| Compound | System | Theory | Remark | Quadrupole coupling C_Q of ⁷¹Ga [MHz] |
|---|---|---|---|---|
| In-Ga-Zn oxide (amorphous, 1:3:6 metal atomic ratio) | Ga atom (bonded to 4 O at 1.80 to 1.87 Å) (the 3rd highest in coupling of 4 such), pristine, quenched model 3 | r²SCAN with semicore states | such values missed their lab check; a learned potential made the glass; the sign means little, as η is near 1 | 13.3 |